* Ca3Mg2Ga in C2/m: v2-sregTM density of states within about 0.4 eV of the Fermi energy 0.698 states/eV per atom
* CrVTa₈C₈ in P4/m: GAM density of states within about 0.4 eV of the Fermi energy 0.372 states/eV per atom, DOS spin polarization near E_F -6.97 %, highest spin moment of any atom 2.514 μ_B
* IrFe₂ in C2/m, (001)-oriented surface, 5.8 Å thin film: r2SCAN meta-GGA work function Φ 4.78 eV
* ordered Hg₀.₂₅Zn₀.₇₅S₀.₆₂₅Se₀.₃₇₅ in R3m, arsenic-for-selenium substitution (AsSe) (site 1 of 3), substitution level 1/9: r2SCAN meta-GGA unit-cell parameter a 3.943 Å, cell length c 79.17 Å, average distance from the dopant site to its 4 nearest neighbors 2.382 Å, lattice volume change on a per-atom basis -0.082 %
* Hf3Ti2In in Cmmm: GGA-PBEsol θ_D^el 258.1 K
* ZrPt8 in I4/mmm: SevenNet-0 (machine-learned potential) formation energy per atom -0.47 eV/atom
* Tl2Cu2GeTe4 in Fmm2, (110) surface, 8.3 Å film: GGA-PBEsol VBM depth below vacuum 4.92 eV
* In₃IrCa₃Ge₂ in P31m: HSE06 hybrid DFT density of states within about 0.4 eV of the Fermi energy 0.431 states/eV per atom
* MgVI4 in R-3m, Li substituting for Mg, 1 in 4: DFT-LDA total spin magnetic moment of the cell 11.08 μ_B, highest spin moment of any atom 2.690 μ_B
* Lu6Zn5Si in Cmmm: MACE-MPA-0 (machine-learned potential) volume per atom 20.9 A^3/atom
* pyrochlore Ti₂Lu₂O₇, tungsten-for-titanium substitution (WTi), substitution level 1/8: r2SCAN meta-GGA (remark: doubtful: the moment doesn't fit the electron count, so bands are partly filled on this k-mesh) total spin magnetic moment of the cell 1.892 μ_B, highest spin moment of any atom 0.829 μ_B
* Au₂Ho in I4/mmm, (001)-oriented surface, 4.5 Å thin film: PBEsol+SOC work function Φ 4.58 eV
* Mg2GaSbN4 in Pmc21: WC calculated bandgap energy 0.83 eV
* InZnAgTe₃ in Cm: GGA-PBEsol softest optical mode frequency at q = 0 (negative if unstable) 30.38 cm⁻¹
* ordered W₀.₆₂₅Mo₀.₃₇₅ in Pmm2, neutral interstitial oxygen atom (Oᵢ), 32-atom host supercell, W-rich regime: HSE06 hybrid DFT (remark: doubtful: it includes the strain energy of another functional's geometry) ΔE_f 0.45 eV
* B19 AuTi martensite, (100)-oriented surface, 4.6 Å thin film: AM05 work function Φ 3.87 eV
* Cr₂FeSrO₈ in P-3m1: PBEsol+DMFT largest persistent d-electron local moment in the paramagnet 4.576 μ_B, maximum short-time (τ = 0) d-shell moment 4.625 μ_B
* NbTi₂Ge₂ in P4/mbm, neutral germanium vacancy defect (VGe), 40 atoms per supercell, pure elements as reference: HSE06 hybrid DFT (remark: doubtful: it includes the strain energy of another functional's geometry) ΔE_f 3.53 eV
* ZrPt3Se5Te3 in P3m1, neutral Se vacancy (site 3 of 5), 36-atom cell, from the pure elements: DFT-LDA (remark: doubtful: it includes the strain energy of another functional's geometry) ΔE_f 2.10 eV
* CdMg₃CsAs₃ in Pmm2, neutral cesium vacancy defect (VCs), calculated in a cell of 32 atoms: r2SCAN meta-GGA mean outward displacement of first-shell atoms from the defect site -0.023 Å, maximum displacement of a host atom from its unrelaxed position 0.229 Å
* ordered Ni₃Zn₀.₅Cd₀.₅O₇ in R3: DD-RSH-CAM calculated bandgap energy 3.08 eV
* Hf₂Ge in I4/mcm, ruthenium-for-hafnium substitution (RuHf), substitution level 1/16: r²SCAN+SOC density of states within about 0.4 eV of the Fermi energy 0.466 states/eV per atom
* Au₂Cs₃I in P4/mmm, neutral gold vacancy defect (VAu), calculated in a cell of 24 atoms: r2SCAN meta-GGA (remark: doubtful: the result may have an error that comes from the set-up or the analysis) mean outward displacement of first-shell atoms from the defect site 0.034 Å
* Gadox (Gd₂O₂S), (11-20)-oriented surface, 3.8 Å thin film: GGA-PBEsol highest spin moment of any atom 6.786 μ_B